Simulation summary

DFT (r2SCAN) gives CuNiSe<sub>2</sub> [No. 156] (+1% biaxial strain in the (0001) plane) a near-Fermi-level density of states (DOS, window half-width ≈ 0.4 eV) of 0.545 states/eV per atom, a strain energy of 1.663 meV per atom and an average in-plane stress (tensile positive) of 1.649 GPa.
DFT-PBE predicts that Y<sub>2</sub>Al<sub>2</sub>GeSi [No. 12] has a near-Fermi-level density of states (DOS, window half-width ≈ 0.4 eV) of 0.315 states/eV per atom.